cubic diamond (carbon), As_C-C_i pair, charge -1, Cs symmetry, local vibrational mode: the highest of 5 found about its light atoms, mainly a stretch of C-C | r2SCAN meta-GGA (remark: the defect has a further local mode, which wasn't calculated) | harmonic wavenumber: 1860 1/cm | harmonic frequency with ¹³C substituted for ¹²C at the defect C atom: 1818 1/cm | harmonic frequency with one ¹²C atom 1.33 Å from the defect's C replaced by ¹³C: 1837 1/cm